First-principles data

We ran r2SCAN+rVV10//rev-vdW-DF2 on the reaction Ir(C2H4)2(acac)* + O* → Ir(CH3C(O)CC(CH3)O)(C2H4)2* + OH* on Ir(111) precovered with 7.4 O per nm² (1.61 nm² cell, acac: acetylacetonate) (remark: the same calculation in rev-vdW-DF2 missed its lab check on clean surfaces' barriers) and found that its reaction barrier referenced to the separately adsorbed reactants is 1.41 eV.
When the reaction H2O* + Cl* → HCl* + OH* on Ru(0001) precovered with 5.9 Cl per nm² (1.02 nm² cell) is calculated with rev-vdW-DF2 (remark: this method missed its lab check on clean surfaces' barriers), the reaction barrier referenced to the separately adsorbed reactants is 1.38 eV and the reverse barrier referenced to the products adsorbed separately is 0.15 eV.